First-principles data

We ran DFT-r2SCAN on the Ru-F complex formed by replacing two Cu atoms with one Ru and one F in copper (Cu) [Fm-3m] (108-site supercell) (remark: not checked against measurements; only an order of magnitude, with no vibrational entropy) and found that its log10 of the equilibrium association constant K = [XY]/([X][Y]) in dilute solution at 100 °C (pair and free-solute concentrations per host atom) is 0.8 and its log10 of the equilibrium association constant K = [XY]/([X][Y]) in dilute solution at 400 °C (pair and free-solute concentrations per host atom) is 0.6.